Simulation summary

vapor-phase conversion of Ga(C₂H₅)₃ and CF₃ into Ga(CH₃CH)(C₂H₅)₂ and CHF₃ by an abstraction mechanism; ωB97X-D3(BJ); activation entropy at 298 K and 1 bar relative to the separated reactants on the doublet surface -149.2 J/(mol K); vibrational zero-point component of Δ‡H on the doublet PES referenced to the separated reactants -11.3 kJ mol⁻¹
gas-phase protolysis Nb((CH3)3CN)(N(CH3)2)3 + CH3CH(CH3)OH → Nb(CH3CH(CH3)O)((CH3)3CN)(N(CH3)2)2 + HN(CH3)2; ωB97X-D3(BJ); entropy of activation at 298 K with respect to the free reactants (singlet channel, 1 bar standard state) -193.3 J/(mol K); zero-point vibrational energy contribution to the enthalpy of activation from separated reactants along the singlet path -4.0 kJ mol⁻¹
vapor-phase conversion of Pt(CH₃)₂(CO)₂ to Pt(N(CH₃)₂)(CH₃)(CO)₂ by ligand exchange with SiH₃N(CH₃)₂ (byproduct SiH₃CH₃); ωB97X-D3(BJ); entropy of activation at 298 K with respect to the free reactants (singlet channel, 1 bar standard state) -228.6 J/(mol K); zero-point vibrational energy contribution to the enthalpy of activation from separated reactants along the singlet path 8.9 kJ mol⁻¹
gas-phase ligand-exchange reaction SiHBr₃ + AlH₃ → SiH₂Br₂ + AlH₂Br; ωB97X-D3(BJ); entropy of activation at 298 K with respect to the free reactants (singlet channel, 1 bar standard state) -147.8 J/(mol K); zero-point vibrational energy contribution to the enthalpy of activation from separated reactants along the singlet path 11.1 kJ mol⁻¹